Simulation summary

- CdNp₂F₁₁ [Ibam]: r²SCAN+U site-resolved magnetic moment (Np) 2.19 μB
- Fe3SnV2(PO4)6 [P1]: r²SCAN+U electric field gradient Vzz at Sn 2.09 ×10²¹ V/m², EFG asymmetry parameter η at the Sn site 0.62
- Mg4TaPt5 [P4/mmm]: r2SCAN meta-GGA shortest Mg–Pt bond length 2.72 Å, shortest Ta–Pt bond length 2.80 Å
- CaCd3Br8 [R-3m]: r²SCAN+rVV10 ab-plane hole mass 3.9 m_0, mh* along c 1.5 m_0
- CrFe₃Rh₄ [P4/mmm]: r2SCAN meta-GGA Cr 3d contribution to N(EF) in states per eV per Cr atom 1.35, Fe 3d contribution to N(EF) in states per eV per Fe atom 0.44, Rh 4d contribution to N(EF) in states per eV per Rh atom 0.35
- Cu₁₄AuAs [Amm2]: r2SCAN meta-GGA n(Cu 3d) per atom summed over filled states 9.8, occupied Cu 3d band center relative to the Fermi level -2.94 eV, n(Au 5d) per atom summed over filled states 9.6, occupied Au 5d band center relative to the Fermi level -5.61 eV, n(As 4s) per atom summed over filled states 1.8, occupied As 4s band center relative to the Fermi level -11.61 eV
- Ir₄PtGa₅ [P4/mmm]: r2SCAN meta-GGA elastic constant C11 399 GPa, elastic constant C12 111 GPa, elastic constant C13 196 GPa, elastic constant C33 277 GPa, elastic constant C44 39.8 GPa, elastic constant C66 65.2 GPa
- CaMnGa₃ [I4̄m2]: r2SCAN meta-GGA Drude plasma frequency 3.65 eV, RMS Fermi velocity 6.08 ×10⁵ m/s, ρλ 25.3 ×10⁻¹⁶ Ω m², minimum plasma energy ħω_p 1.42 eV, largest principal value of ωp 4.36 eV, resistivity × MFP along the best axis 18.3 ×10⁻¹⁶ Ω m²
- LaNiScS₃ [P2₁/m]: r2SCAN meta-GGA electronic DOS at the Fermi energy 0.18 per eV per atom
- BaSrFeO₄ [Cmcm]: HSE06 hybrid DFT calculated Eg 0.00 eV
- K₂UW₂O₁₀ [Pnma]: r2SCAN meta-GGA mh* along c 2.7 m_0, mh* (∥ b) 3.9 m_0
- Ag₃Te₂Se [Immm]: r2SCAN meta-GGA formation energy per atom -0.03 eV atom⁻¹
- Sr₃SbSe₄ [I4/mmm]: r²SCAN+rVV10 bandgap calculated with spin–orbit coupling (SOC) 0.00 eV
- W₂RhB₂ [Immm]: r2SCAN meta-GGA elastic constant C11 557 GPa, elastic constant C12 237 GPa, elastic constant C13 265 GPa, elastic constant C22 626 GPa, elastic constant C23 147 GPa, elastic constant C33 579 GPa
- barium fluorapatite (Ba₅(PO₄)₃F): r2SCAN meta-GGA formation energy per atom -3.23 eV atom⁻¹
- CsUF₆ [R3̄]: r²SCAN+U shifted to the HSE06 gap E_onset (direct absorption, α = 1/μm) 6.65 eV, calculated blueshift of the absorption onset from the bandgap 2.32 eV, E_onset (direct absorption, α = 10/μm) 7.04 eV, α at 589 nm (direct transitions only) 0.00 per μm, ideal solar cell efficiency for a 0.5 μm thick absorber with direct absorption only 0.0 %
- BaInSi [P6₃/mmc]: r2SCAN meta-GGA electric field gradient Vzz at In 1.94 ×10²¹ V/m², EFG asymmetry parameter η at the In site 0.00, magnitude of the In quadrupole coupling constant 36.2 MHz, position of the highest-frequency peak in the indium NQR spectrum 6.04 MHz, electric field gradient Vzz at Si -1.15 ×10²¹ V/m², EFG asymmetry parameter η at the Si site 0.00
- HfSbSe₄ [C2/m]: r²SCAN+rVV10 electronic DOS at the Fermi energy 0.33 per eV per atom
- cubic CsMnF₃: r²SCAN+U Pugh ratio (K/G) 2.02, P-wave velocity VP 4.75 km s⁻¹, speed of sound (transverse waves) 2.59 km s⁻¹, average sound velocity 2.89 km s⁻¹, Debye temperature 340 K, amorphous limit of the lattice thermal conductivity 0.86 W m⁻¹ K⁻¹
- CsBC₄N₄ [I4₁/a]: HSE06 hybrid DFT calculated Eg (direct) 7.95 eV, bandgap calculated with spin–orbit coupling (SOC) 7.92 eV
- CrTa₂O₅N [C2/m]: HSE06 hybrid DFT calculated Eg 3.14 eV
- Cd₃BeO₄ [Pmn2₁]: r2SCAN meta-GGA me* along a 0.20 m_0, me*[010] 0.21 m_0, effective mass of electrons along the crystallographic c axis 0.22 m_0
- Mg₃AgAu₅ [P6₃/mcm]: r2SCAN meta-GGA 400–700 nm absorption cross section per volume of a sphere in water in the small-particle limit 20 μm²/μm³, 700–1350 nm absorption cross section per volume of a sphere in water in the small-particle limit 1.8 μm²/μm³
- Nd₂Te₃ [Pnma]: r²SCAN+rVV10 (remark: 4f levels left out) calculated Eg 0.14 eV [observed: Nd2Te3 (phase not stated): band gap = 0.8 eV]
- Y2ZnGa [Fm-3m]: r2SCAN meta-GGA optical reflectivity R at 450 nm 55 %, optical reflectivity R at 550 nm 56 %, optical reflectivity R at 633 nm 55 %, optical reflectivity R at 650 nm 55 %
- K3AgPb2O6 [C2/m]: r²SCAN shifted to the HSE06 gap n∞ 2.07, high-frequency relative permittivity 4.30, index of refraction n for 589 nm light 2.17, Δn (long-wavelength limit) 0.117, birefringence at 589 nm 0.119, E_onset (direct absorption, α = 1/μm) 1.78 eV
- SrMg₄Cu₂ [P4₂/mnm]: r2SCAN meta-GGA 400–700 nm absorption cross section per volume of a sphere in water in the small-particle limit 17 μm²/μm³, 700–1350 nm absorption cross section per volume of a sphere in water in the small-particle limit 3.2 μm²/μm³
- YRh₄Ga₆ [P6̄m2]: r2SCAN meta-GGA formation energy per atom -0.68 eV atom⁻¹
- KCaI2Br [P21/m]: r²SCAN+rVV10 n-type DOS effective mass 1.1 m_0, NC (300 K) 2.9e+19 cm^-3, CB1–CB2 separation 0.38 eV, effective mass of holes 2.1 m_0, hole DOS effective mass 3.2 m_0, Nv at 300 K 1.4e+20 cm^-3
- Ba₃Y₂WO₉ [P3̄m1]: r2SCAN meta-GGA pressure coefficient of the band gap dE_g/dP -2.3 meV/GPa, calculated slope of Eg versus the natural logarithm of volume 0.30 eV, calculated direct band gap deformation potential ∂Eg,dir/∂ln V 0.42 eV, bulk modulus (K) 132 GPa
- SrSnTeSe [Pmm2]: HSE06 hybrid DFT calculated Eg 0.69 eV
- Mg₂CuZn₃ [R3̄m]: r2SCAN meta-GGA electric field gradient Vzz at Mg 0.09 ×10²¹ V/m², EFG asymmetry parameter η at the Mg site 0.00, magnitude of the Mg quadrupole coupling constant 0.433 MHz, position of the highest-frequency peak in the magnesium NQR spectrum 0.130 MHz, electric field gradient Vzz at Cu -1.59 ×10²¹ V/m², EFG asymmetry parameter η at the Cu site 0.00